First-principles data

1. Mn_2 on Ru(0001) with every fcc hollow filled by H, non-reacted adsorption configuration: r2SCAN+rVV10 (remark: this method missed its lab check; rests on an intact structure that is metastable against reacting with the surface) E(heaped or upright) − E(flat-lying) 1.59 eV
2. germanium, pair made of a single vacancy and a F interstitial defect, at the measured lattice, charge -1, C1 but nearly Cs symmetry, atom: the defect's F, with 1 Ge as neighbours: DFT-r2SCAN (remark: the ground state's spin is unsure; a nearby empty level may soften the modes too much; another spin is lower in r2SCAN) largest eigenvalue of the on-site force-constant matrix (all other atoms held fixed) 18.7 eV/Å², intermediate principal value of the onsite force-constant tensor Φ$_{ii}$ (all other atoms clamped) 0.88 eV/Å², on-site IFC (softest axis, other atoms fixed) 0.74 eV/Å²
3. SiHCl$_{3}$* → SiCl$_{3}$* + H* step on a CoSi(100) slab with Co/Si termination and 2.6 acac per nm² already adsorbed, 1.56 nm² cell, acac: acetylacetonate: harmonic transition-state theory on rev-vdW-DF2 (remark: this method missed its lab check on clean surfaces' barriers; a lower path may have been missed; DFT didn't follow the whole path; may be too fast, as any rise to the separated fragments isn't counted) log10 of the forward rate constant in s⁻¹ at 200 °C 1.6, log10 of the forward rate constant in s⁻¹ at 300 °C 3.3, log10 of the forward rate constant in s⁻¹ at 400 °C 4.5, base-10 logarithm of the reaction probability per incident gas molecule at 300 °C, if not blocked by the layer -8.5
4. ZrSiO4 (space group I41/amd), N on O's site next to a vacancy of O, charge 0, spin 1/2, about Cs symmetry, nucleus: Si with 4 O at 1.63 to 1.65 Å, 5.54 Å from the atom with the most spin: r2SCAN on HSE06 geometries (remark: this charge is never the stable one; the isotropic part lacks core polarization) Fermi-contact hyperfine coupling a for silicon-29 -11.9 MHz, ²⁹Si dipolar hyperfine coupling T (A∥ = a$_{iso}$ + 2T) -0.50 MHz
5. cyclo[CCHCHCHCHCH] adsorbed on Si-terminated Mo3Si(110) precovered with 17.7 Si per nm², 1.35 nm² surface supercell: RPBE//rev-vdW-DF2 (remark: the same calculation in rev-vdW-DF2 missed its lab check on clean surfaces; the surface itself rearranges; the search may have missed a lower arrangement of the layer) E$_{form}$ using CH$_{4}$ gas and H$_{2}$ gas as references 7.23 eV, change in adsorption energy relative to the clean surface (positive = weaker binding) -0.71 eV
6. β-Si$_{3}$N$_{4}$(0001) with 6.0 NH$_{2}$/nm² and 6.0 NH/nm², band of the Hf-N stretch of NH2 bonded to Hf and N (mixed with the symmetric Hf-N stretch of NH2 bonded to Hf and Si; one mode per cell) at the reacting site after the step N-HfCl3* + N2H4 → N-HfCl2(NHNH2)* + HCl (earlier: HfCl4 binds at N-H and loses Cl as HCl), 1.5 nm² supercell: r2SCAN+rVV10 (remark: the product may have lower forms) average length of the stretching bonds 2.295 Å, interatomic force constant along the bond axis, from the Cartesian Hessian 5.2 eV/Å²
7. zinc-blende CdTe (space group F-43m), Pb on Cd's site, net spin 1 μB at charge +1 and 0 μB at charge 0: DFT-r2SCAN (remark: such barriers missed their lab check, and real ones can be far lower) classical thermal barrier for electron capture from the 1D configuration-coordinate model, starting charge state +1 0.57 eV, E$_{b}$ (Marcus), electron capture, q = +1 0.74 eV, hole capture barrier from Marcus theory (initial charge state 0) 0.01 eV
8. galena (lead monosulfide) (space group Fm$\bar{3}$m), Ge replacing Pb: DD-RSH-CAM (remark: this method missed its lab check) only stable charge state 0.00 e